First-principles data

Task: estimate the r²SCAN+U result for Ti3HfO8 (space group P-4m2).
Answer: incompressibility 194 GPa

Q: What does r²SCAN give for B7AsP6 (space group C2)?
A: The net magnetic moment μ is 0.00 μB/atom.

Q: What does r²SCAN give for ThYSi2(22-1) (space group C2/c)?
A: The work function is 3.44 eV.

Q: What does r²SCAN+U give for SrNi4O8 (space group R-3m)?
A: The mass per unit volume is 4.50 g/cc and the decomposition energy (negative if stable) is 38 meV/atom.

Q: What does r²SCAN+rVV10 give for NO2SbF6 (space group Cmmm)?
A: The net magnetic moment μ is 0.00 μB/atom.

Task: estimate the r²SCAN result for BeSi30N40 (space group Pm).
Answer: formation energy per atom -1.23 eV per atom

Task: estimate the r²SCAN+rVV10 result for BaMn2Bi2 (space group I4/mmm).
Answer: mean atomic volume 29.3 Å³ per atom

Q: What does r²SCAN give for Al4FeW (space group P4/mmm)?
A: The mean atomic volume is 14.0 Å³ per atom.

Q: What does HSE give for LiBeSb (space group F-43m)?
A: The computed minimum direct energy gap is 2.63 eV and the computed band gap in the presence of spin-orbit coupling is 1.30 eV.

Q: What does r²SCAN+rVV10 give for Cs2HgSnTe4 (space group I-42m)?
A: The mean atomic volume is 38.8 Å³ per atom.

Q: What does r²SCAN give for the (10-13) surface of HfWC2 (space group P63/mmc)?
A: The surface energy γ is 2.87 J/m^2.

Task: estimate the r²SCAN result for Mg23Y6 (space group Fm-3m).
Answer: formation energy per atom -0.07 eV per atom

Q: What does r²SCANh give for Zn2Cd3Mg7As8 (space group Pmm2)?
A: The formation energy per atom is -0.55 eV per atom.

Task: estimate the GGA-PBEsol result for HfGaGe (space group Cmcm).
Answer: mass per unit volume 10.21 g/cc, decomposition energy (negative if stable) 64 meV/atom and N(E_F) 0.38 per eV per atom

Task: estimate the r²SCAN+rVV10 result for Al3GaP4(100) (space group P2_1/c) (against: water).
Answer: semilocal ionization energy 5.74 eV and electron affinity (semilocal DFT) 3.60 eV

Q: What does r²SCAN give for Zr2O (space group P-3m1)?
A: The shear modulus μ is 96 GPa and the E-modulus is 242 GPa.

Q: What does HSE give for Ga14Se19 (space group C2)?
A: The computed minimum direct energy gap is 1.93 eV and the computed band gap in the presence of spin-orbit coupling is 1.71 eV.

Task: estimate the r²SCAN result for Sc2Co5NiB (space group I4mm).
Answer: computed energy gap 0.00 eV

Q: What does HSE06+D3 give for Sn3Li (space group I-42d)?
A: The formation energy per atom is -0.05 eV per atom.

Task: estimate the r²SCAN+rVV10 result for TiPdF8 (space group C2).
Answer: incompressibility 43 GPa

Task: estimate the HSE06+D3 result for N2H8ThW6S20Br8Cl6 (space group P-1).
Answer: computed minimum direct energy gap 3.08 eV, computed band gap in the presence of spin-orbit coupling 2.96 eV, mass per unit volume 4.43 g/cc and decomposition energy (negative if stable) 94 meV/atom

Q: What does r²SCAN give for LaCaSi2 (space group Pmmn)?
A: The mean atomic volume is 24.8 Å³ per atom.

Q: What does r²SCAN+rVV10 give for Ruddlesden–Popper Sn2Ba3O7?
A: The incompressibility is 131 GPa.

Task: estimate the HSE result for HfZnAs2 (space group P3m1).
Answer: net magnetic moment μ 0.00 μB/atom